Q: What does PBEsol ΔSCF on r2SCAN+rVV10 geometries give for a surface O atom (bonded to Ir, and to Mo of the adsorbate; 0.8 Å above the adsorbate-free surface's top heavy atom) beside intact adsorbed MoF6 on Ir(111) slab with a p(2×2) array of O adatoms in threefold fcc positions (¼ monolayer) (areal coverage of 0.98 per square nanometer) (remark: its lab check passed, but had no case like this; partly dissociated, with a bond stretched by over 18%; a bond of the surface opens)?
A: The binding energy Eb of the oxygen 1s level with respect to the Fermi energy after calibration to one experimental line is 530.47 eV.

Q: What does r2SCAN with a full core hole give for an O atom (neighbours Ga at 1.83 Å (which has 4 O), Ga at 1.83 Å (4 O), In at 2.14 Å (6 O)) in amorphous In-Ga-Zn oxide (In:Ga:Zn = 2:1:2) (defect-free, quenched sample 3, 1 eV broadening, energy scale calibrated to ZnO's measured peak) (remark: not checked against measurements; a learned potential made the glass)?
A: The O K-edge peak absorption cross section (single peak) is 1.36 Mb.

Task: estimate the r2SCAN result for (O2)_i in amorphous In–Ga–Zn–O (In:Ga:Zn = 1:3:2) (charge -2, as a peroxide ion, with O bonded to Ga at 1.90 Å, Ga at 1.94 Å, and O bonded to Ga at 2.05 Å, Ga at 2.15 Å) (remark: a learned potential made the glass).
Answer: d(O–O) 1.460 Å, wavenumber of the highest harmonic normal mode of the defect in a frozen host 909 1/cm and average Bader charge of those O atoms -0.71 e

Task: estimate the LAK + Landauer transport result for the Σ3 (22-1)/(001)[1-10] asymmetric tilt grain boundary in rock-salt TiC (remark: the same calculation in r2SCAN missed its lab check on pure metals' clean boundaries).
Answer: RA 24.4 fΩ m², average electron reflection coefficient, incident from the (22-1) grain 89.1 %, average electron reflection coefficient, incident from the (001) grain 88.1 % and conductance per area from the Landauer formula 0.03635 ×10¹⁵ S/m²

Task: estimate the ωB97M-V//ωB97X-D3(BJ) result for the electron-induced loss of a singly charged oxygen cation from gas-phase Al(O)H leaving neutral AlH and 2 free electrons (remark: not checked against measurements).
Answer: thermochemical onset at 0 K 18.88 eV

Q: What does PBEsol give for one Ni adatom at the A step of Ru(0001), the step with a square microfacet?
A: The distance to the closest Ru atom at the foot of the step is 2.41 Å, the AIM atomic charge at the step's foot is 0.00 e and the size of the Hirshfeld local spin moment at the step foot is 0.00 μB.

Q: What does r2SCAN+rVV10 give for tetragonal (P42/nmc) Hf0.5Zr0.5O2 with Ti on 12.5% of the cation sites (stress-free, one quasi-random Hf14Zr14Ti4O64 cell) (remark: the tetragonal cell is distorted, and is tetragonal only on average)?
A: The density is 7.788 g/cm^3 and the effective polar phonon frequency is 181 1/cm.

Task: estimate the r2SCAN result for the Σ59 (3 3 10)[1-10] symmetric tilt grain boundary in bcc W (remark: this method missed its lab check).
Answer: grain boundary energy per unit area 2.794 J/m2 and Vxs/A 0.35 Å

Task: estimate the LAK + defect scattering theory result for Ir on Al's site in Al3Sc [Pm-3m] (remark: not checked against measurements).
Answer: dρ_0/dc (c → 0) 23.1 μΩ cm per at.%

Task: estimate the transition-state theory on HSE06-D3(BJ)//r2SCAN+rVV10 result for MoO2Cl2 adsorbed on a full inhibitor layer of butylphosphonic acid (bound by BuPO3H2 + OH* → PC4H10O3* + H2O; 3.3 per nm²) on amorphous HfO2 surface bearing 6.7 OH groups per nm² (10 Pa gas pressure, 1.19 nm² cell) (remark: not checked against measurements; one patch of a glass that a learned potential made; the reference layer relaxed to a lower form; with estimated vibrations).
Answer: common logarithm of the fraction of sites occupied by the intact molecule at equilibrium at 400 °C, disregarding reactions -8.1

Q: What does HSE06 give for O_i near the a-SiO2/a-InGaZnO4 interface (1.7 Å into the amorphous InGaZnO4 from interface 2, bonded to 1 O at charge +2, bonded to 1 Ga + 1 In + 1 Zn at charge -2) (remark: one site in one model)?
A: The M_tot (spin) for charge state -2 is 0.00 μB, the nearest-neighbour distance of the O atom (O–Zn), q = -2 is 1.883 Å and the atomic charge of O in the intrinsic atomic orbital basis, charge state -2 is -1.02 e.

Q: What does harmonic transition-state theory on rev-vdW-DF2 give for the reaction Ta(CH3NCH2)(N(CH3)2)* → Ta(N(CH3)2)* + CH3NCH2* on N-terminated ε-TaN(10-11) (remark: this method missed its lab check on barriers)?
A: The log10(kf/s⁻¹) at 200 °C is 4.4, the log10(kf/s⁻¹) at 300 °C is 5.9, the log10(kf/s⁻¹) at 400 °C is 7.0 and the log10 of the reverse reaction rate per site in s⁻¹ at unit coverages and 300 °C is 4.5.

Task: estimate the ωB97X-D3(BJ) result for gaseous CuMe⁺ (doublet, cation of: methylcopper).
Answer: charge on the Cu atom from Hirshfeld population analysis (HPA) 0.81 e, Hirshfeld (stockholder) charge of the coordinated methyl group 0.18 e, Hirshfeld spin population on the Cu atom 0.41 and Hirshfeld-partitioned spin population of the methyl fragment 0.59

Q: What does r2SCAN+rVV10 give for I adsorbed on clean Cu(111), coverage 13.7 nm⁻² (0.66 nm² surface cell) (remark: a rebuilt layer, which a real surface needn't reach; r2SCAN+rVV10's magnetism here may be an artefact)?
A: The average Bader charge, before surface modification, on surface Cu atoms that receive 1 added I is -0.01 e, the mean QTAIM (Bader) atomic charge of surface Cu in the modified surface, 1 added I attached is 0.10 e, the mean interatomic distance, prior to modification, along the Cu–Cu back bonds that stay intact, for surface Cu binding 1 added I is 2.513 Å and the mean interatomic distance along intact Cu–Cu back bonds in the modified surface, for surface Cu binding 1 added I is 2.516 Å.

Task: estimate the ωB97M-V/SMD//B3LYP-D4 result for H3PO4-assisted hydrolysis of the Si–N bond in the silicon oxynitride cluster model Si(OSiH3)(NH2)2-NHSiH3 in aqueous solution (3 added explicit waters, c(etchant) = 1 mol/L, along the associative path) (remark: this method missed its lab check; probably overstates the barrier, as another protonated group would leave first; ωB97M-V's Si-N barriers are far below those from measured etch rates).
Answer: gas-phase electronic energy term in the Gibbs free energy barrier ΔG‡ at 25 °C 166.4 kJ mol⁻¹, implicit solvation term in ΔG‡ (25 °C) -54.8 kJ mol⁻¹, contribution of the zero-point energy change to the free energy of activation at 25 °C -11.9 kJ mol⁻¹, thermal contribution to the activation enthalpy (excluding zero-point energy) at 25 °C 1.4 kJ mol⁻¹ and entropic barrier −TΔS‡ at 25 °C -7.0 kJ mol⁻¹

Q: What does RPBE ΔSCF on r2SCAN+rVV10 geometries give for a C atom (bonded to H and 2 N) of intact adsorbed imidazole on (110) surface of molybdenum with a 2×1 superstructure of oxygen in threefold hollows at half-monolayer coverage (areal coverage of 0.89 per square nanometer) (remark: not checked against measurements; at best metastable, as a reacted form is lower)?
A: The core-level C 1s binding-energy shift (relative to C bonded to H and 2 N in gaseous imidazole, after adding the adsorbate-free surface's work function) is -0.73 eV.

Q: What does HSE06 give for P_Si–P_Si in beta-silicon nitride (most stable configuration of each charge state) (remark: not checked against measurements)?
A: The lowest eigenvalue of the elastic dipole tensor in charge state 0 (positive for lattice expansion) is -12.2 eV, the intermediate eigenvalue of the elastic dipole tensor in charge state 0 (positive for lattice expansion) is -0.9 eV and the maximum eigenvalue of the elastic dipole tensor Pij for q = 0 (positive = expansive) is 4.8 eV.

Q: What does PBEsol + Landauer transport give for the C54 TiSi2(001) homojunction with 3.4 Cl at./nm² at the interface (bottom → top, 0° between close-packed rows, axes a < b < c) (remark: the same calculation in r2SCAN missed its lab check on sharp joins of pure metals; an idealized interface)?
A: The RA is 2.05 fΩ m², the average probability of electron reflection is 52.5 % and the conductance per area from the Landauer formula is 0.2556 ×10¹⁵ S/m².

Task: estimate the LAK on r2SCAN geometries result for an O atom (bonded to 1 In, 1 Ga and 2 Zn; 3.03 Å from the defect) at an O vacancy (charge +2; the missing O was bonded to 1 Ga and 3 Zn; nearest metals Zn at 2.2 Å, Zn at 2.4 Å, Ga at 2.4 Å, Zn at 2.6 Å and Ga at 3.1 Å) in amorphous multicomponent oxide with In, Ga and Zn cations in a mole ratio of 1:1:4 (remark: such values missed their lab check; a learned potential made the glass).
Answer: C_Q(¹⁷O) -1.04 MHz

Task: estimate the RPBE result for a single Bi adatom on bare NiSi(010), in the setting Pnma, whose b is the shortest axis (including any reaction with the surface) (remark: the same calculation in r2SCAN+rVV10 missed its lab check; may include a change of the surface itself; it reacts with the surface, and a lower structure may well be missing; the thin slab distorts; the surface is metastable, as it has a lower form).
Answer: binding energy relative to the free atom (positive = bound) 2.94 eV

Task: estimate the PBE0-D3(BJ)//ωB97X-D3(BJ) result for gaseous Mo(EtCp)2 (name: bis(ethylcyclopentadienyl)molybdenum) (remark: not checked against measurements).
Answer: E(neutral) − E(anion) with both at the neutral equilibrium geometry 0.27 eV, EA (adiabatic) 0.50 eV and E(neutral) − E(anion) at the anion's equilibrium geometry 0.62 eV

Task: estimate the LAK + Landauer transport result for the Σ33 (441)[1-10] symmetric tilt grain boundary in CsCl-type IrAl (remark: the same calculation in r2SCAN missed its lab check on pure metals' clean boundaries; may not be converged).
Answer: RA 9.45 fΩ m², average probability of electron reflection 72.7 % and conductance per area from the Landauer formula 0.07701 ×10¹⁵ S/m²

Q: What does ωB97M-V//ωB97X-D3(BJ) give for gaseous Zr(OEt) (name: ethoxozirconium)?
A: The ground-state spin multiplicity (2S + 1) is 2.

Q: What does PBEsol give for F on O's site in a stack of amorphous Al2O3 between Ru(0001) electrodes (2.4 Å from the electrode's outer plane at interface 1, at a site bonded to 2 Al + 1 Ru, 10.5×10¹³ per cm²) (remark: one site in one model)?
A: The Bader electron transfer from the defect to the electrode is 0.46 and the charge state of the F atom by Bader charge partitioning is -0.93 e.